When the (001) face of tetragonal Li2CaGeO4 [I-42m] is calculated with r2SCAN+rVV10, the surface energy γ is 1.10 J/m². We ran DFT-r2SCAN on the (100) face of tetragonal CuGa2AsTe2 [I-4m2] and found that its surface energy γ is 0.52 J/m². When the (101) face of tetragonal Co2B [I4/mcm] is calculated with DFT-r2SCAN, the surface energy γ is 2.79 J/m². We ran r2SCAN+rVV10 on the (102) face of tetragonal MgInGaTe4 [I-4] and found that its surface energy γ is 0.52 J/m². When the (0001) surface of rhombohedral K2Sn2O3 [R-3m] is calculated with r2SCAN+rVV10 (remark: may be polar), the surface energy γ is 0.61 J/m². We ran DFT-r2SCAN on the (010) face of orthorhombic Y5Sn4 [Pnma] and found that its surface energy γ is 0.97 J/m². We ran DFT-r2SCAN on the (130) face of monoclinic BaY2F8 [C2/m] and found that its surface energy γ is 0.64 J/m². When the (100) face of tetragonal ZrRh2Au [P4/mmm] is calculated with DFT-r2SCAN, the surface energy γ is 2.16 J/m². When the (010) face of orthorhombic CaV2O6 [Pbcn] is calculated with DFT-r2SCAN, the surface energy γ is 0.59 J/m². When the (11-3) face of rhombohedral CrGeO2 [R-3m] is calculated with DFT-r2SCAN, the surface energy γ is 0.92 J/m². We ran DFT-r2SCAN on the (510) face of monoclinic Fe3Co7 [C2/m] and found that its surface energy γ is 2.52 J/m². We ran DFT-r2SCAN on the (100) face of tetragonal Sr2HfO4 [P42/ncm] and found that its surface energy γ is 1.13 J/m². When the (20-1) surface of Hf3TiN [C2/m] is calculated with DFT-r2SCAN, the surface energy γ is 1.98 J/m². We ran DFT-r2SCAN on the (01-11) surface of Ba2InRuO6 [P-3m1] (remark: may be polar) and found that its surface energy γ is 1.04 J/m². When the (100) face of monoclinic Er2Zr3Sn4 [P21/c] is calculated with DFT-r2SCAN, the surface energy γ is 1.22 J/m². We ran r2SCAN+rVV10 on the (001) face of orthorhombic KRhCd3 [Imma] and found that its surface energy γ is 0.77 J/m². We ran DFT-r2SCAN on the (100) face of cubic AuAl31 [Pm-3m] and found that its surface energy γ is 1.06 J/m². When the (11-20) surface of MgGa5 [P6/mmm] is calculated with r2SCAN+rVV10 (remark: perhaps lowered by a distortion), the surface energy γ is 0.36 J/m². We ran DFT-r2SCAN on the (111) surface of pyrochlore Lu2Ge2O7 [Fd-3m] (remark: may be polar) and found that its surface energy γ is 1.83 J/m². We ran DFT-r2SCAN on the (100) surface of ScNiZn [Pnma] (no spin) and found that its surface energy γ is 1.68 J/m². We ran DFT-r2SCAN on the (10-14) face of rhombohedral ThZrC2 [R-3m] and found that its surface energy γ is 1.10 J/m². When the (01-12) face of beta-SrCN2 is calculated with r2SCAN+rVV10, the surface energy γ is 0.51 J/m². We ran DFT-r2SCAN on the (021) face of orthorhombic Ba2Pd5Ge4 [Cmce] and found that its surface energy γ is 0.86 J/m². When the (113) surface of Ni6SnSi [P4/mmm] is calculated with DFT-r2SCAN, the surface energy γ is 1.87 J/m².